When a complex of a vacancy on the N sublattice and In at the Ga position (V_{N}–In_{Ga}) in wurtzite gallium nitride (charge +2, spin 1/2, about Cs symmetry, nucleus: Ga with 4 N at 1.92 to 1.95 Å, 3.22 Å from the atom with the most spin) is calculated with PBEsol on HSE06 geometries, the ⁶⁹Ga quadrupolar coupling constant CQ is 8.91 MHz and the atomic spin population (Voronoi partitioning) is 0.003 electrons.